Calculated properties

S₈TiVZr₂ (P3̄m1, trigonal), pressure: 1 GPa / LDA / largest spin moment on one atom 1.027 μB
C16H28CuN2O2 (C2/c), -1.5% biaxial strain in the (100) plane / r2SCAN+D4 / largest spin moment on one atom 0.614 μB